First-principles data

Task: estimate the PET-OMat-S (machine-learned potential) result for a substitutional Zn impurity at the Pd site in Sr-Pd-In compound SrPd4In6 in #121 (1 out of 12).
Answer: substitution energy 1.08 eV

Q: What does LDA give for the rubidium potassium niobium oxide RbK2Nb3O9 in #156?
A: The mean electron effective mass is 0.97 electron masses.